Calculated properties

1. MgZnO2 (space group R-3m), (10-10) surface, 4.4 Å film: DFT (PBE) electron affinity 3.28 eV
2. sodium bismuth sulfide NaBiS2 (space group R-3m), (11-20) surface, 8.1 Å thick layer: HSE06 hybrid DFT electron affinity 2.69 eV
3. FNSr2 (space group R-3m), (11-20) surface, 5.7 Å thick layer: DFT (PBE) electron affinity 2.38 eV
4. delafossite LaCuO2 (space group R-3m), Y substituting for La, 1 in 8: DFT (PBEsol) lattice constant a 3.781 Å, lattice constant c 16.82 Å, mean distance from the doped site to its 6 nearest neighbours 2.306 Å, change in volume per atom -1.885 %
5. PdNiSn2 (space group Pmn21), (100) surface, 7.7 Å film: DFT (PBE) (remark: doubtful: it includes the strain energy of another functional's geometry) surface energy 0.96 J/m2
6. FeTi2O4 (space group Fd-3m): MACE-MPA-0 (machine-learned potential) volume 11.5 Å³/atom
7. Li-Sn compound Li5Sn2 (space group R-3m), neutral Li monovacancy (next to 4 Li and 4 Sn), 28-atom supercell: r2SCAN+rVV10 density of states within about 0.4 eV of the Fermi level 0.172 states/eV per atom
8. GaAlTe2 (space group P3m1), sheet, 3 layers: HSE06@PBE (remark: doubtful) electron affinity 3.74 eV
9. tin germanide SnGe3 (space group R3m), (11-20) surface, 6.3 Å thick hydrogen-passivated film: PBE+D3 (remark: doubtful: it includes the strain energy of another functional's geometry) surface energy relative to the bulk and H2 molecules 0.463 J/m²
10. GaIn5P5Sb (space group P3m1): rSCAN calculated gap between filled and empty levels 0.000 eV
11. In2SSe (space group P3m1), 2D sheet, 2 monolayers: PBE+D3(BJ) (remark: doubtful) ionization potential 6.04 eV
12. GeSi3Ti2 (space group C2), (100) surface, 8.5 Å thick layer: DFT (PBE) work function 4.21 eV
13. orthorhombic PtSi, (001) surface, 12.0 Å thick layer: r2SCAN meta-GGA density of states within about 0.2 eV of the Fermi level 0.264 states/eV per atom
14. magnesium hafnium oxide MgHf2O5 (space group Cmcm): DFT (PBE) volume 13.4 Å³/atom
15. Cs2NaBr3 (space group P-3m1), (11-20) surface, 4.7 Å film: HSE06@PBE calculated smallest direct gap 5.166 eV
16. HfTiSi4 (space group Amm2), neutral Si-on-Hf antisite, 30-atom cell: DFT (PBE) density of states within about 0.4 eV of the Fermi level 0.290 states/eV per atom
17. Si3GeSn2 (space group I-4m2), (100) surface, 8.3 Å film, hydrogen-capped: DFT (PBEsol) surface energy relative to the bulk and H2 molecules 0.269 J/m²
18. HgSSeZn (space group P3m1), (11-20) surface, 8.1 Å thick layer: WC (remark: doubtful: it includes the strain energy of another functional's geometry) surface energy 0.25 J/m2
19. tin platinum selenide SnPtSe4 (space group P-3m1), Al at the Sn position, on 1 of 4 sublattice sites: DFT (PBE) (remark: doubtful: it includes the strain energy of another functional's geometry) substitution energy -1.10 eV
20. hexagonal ReB2 (space group P63/mmc), P substituting for B, 6.25% P: AM05 density of states within about 0.4 eV of the Fermi level 0.163 states/eV per atom
21. Bi2O2Te (space group I4/mmm): PBE+D4 formation energy -0.95 eV/atom
22. GeMoSi (space group I4mm), (100) surface, 4.9 Å thick layer: DFT (PBE) density of states within about 0.2 eV of the Fermi level 0.933 states/eV per atom
23. Hf-Zr-Au-Ag compound HfZr5Au2Ag (space group Fmm2), (100) surface, 4.6 Å thick layer: DFT-LDA work function 3.49 eV
24. beta-Ga2O3 (space group C2/m), (100) surface, 6.1 Å film: HSE06@PBE ionization potential 8.41 eV